{"formula": "Al2O3/GaN(0001) with Si_Ga near the interface", "case": "depth 3.5 Å in the GaN, Ga-polar (0001) face against Al2O3, interface 1", "xc": "HSE06", "remark": "one site in one model; shallow levels aren't counted", "q (E_VBM ≤ EF ≤ E_CBM, GaN) [e]": 1}